Computed values

crystal, space group, system, functional, γ_surf [J m⁻²]
Ba2CaTeO6, Fm-3m, "(111) surface, ending in half a plane of Ca over Ba", r2SCAN meta-GGA, 1.2
Cr₄GeTe₈, F4̄3m, "(110) facet, terminated by Te (out of CrTe₂), with CrTe (out of CrTe₂) and Cr₂GeTe₄ beneath", r2SCAN+rVV10, 0.6